r2SCAN+rVV10 predicts that a film of SrTiO3 (100) on tetragonal BaTiO3 (110), fit 3 has an interface separation energy of 1.82 J m⁻², a minimum distance across the interface d_min of 1.86 Å and an interface dipole Δ of 0.313 eV.
r2SCAN+rVV10 with HSE06 band edges predicts that the CaTe (100)/RuTe2 (100) heterojunction has a ΔEv (CaTe relative to RuTe2) of 0.141 eV and a ΔEc (CaTe relative to RuTe2) of 1.46 eV.
r2SCAN+rVV10 predicts that Fm-3m K2Te(111) on I-42d AgGaS2(103) has an interface separation energy of 0.481 J m⁻², a minimum distance across the interface d_min of 2.59 Å and an interface dipole Δ of -2.57 eV.
r2SCAN+rVV10 predicts that a film of ZrNi3 (10-10) on hexagonal Si3N4 (10-10) (remark: this method failed a lab check: work of separation) has an interface separation energy of 3.07 J m⁻².